PET-MAD-S 1.6 (machine-learned potential) gives the thallium scandium fluoride TlScF4 in P4/mmm (remark: without LO-TO splitting) a highest-frequency Γ mode without LO–TO splitting of 512 cm^-1.

PBEsol predicts that the thallium lead iodide TlPbI3 in Pm-3m (remark: without LO-TO splitting) has a highest-frequency Γ mode without LO–TO splitting of 102 cm^-1.

vdW-DF-cx gives B2 TaRu in Pm-3m (remark: without LO-TO splitting) a highest-frequency Γ mode without LO–TO splitting of 146 cm^-1.

MACE-MPA-0 (machine-learned potential) gives Sn3Ge3Si4 in Imm2 (remark: without LO-TO splitting) a highest-frequency Γ mode without LO–TO splitting of 356 cm^-1.

PET-OMat-S (machine-learned potential) predicts that PbSiCSn in P3m1 (remark: without LO-TO splitting) has a highest-frequency Γ mode without LO–TO splitting of 756 cm^-1.

PET-OMat-S (machine-learned potential) predicts that the Co-Pt-Pd compound Co3Pt2Pd2 in I4/mmm (remark: without LO-TO splitting) has a highest-frequency Γ mode without LO–TO splitting of 229 cm^-1.

PBEsol predicts that LiNaClBr in R3m (remark: without LO-TO splitting) has a highest-frequency Γ mode without LO–TO splitting of 306 cm^-1.

RPBE gives Al2PSb in R3m (at 2 GPa) (remark: without LO-TO splitting) a highest-frequency Γ mode without LO–TO splitting of 413 cm^-1.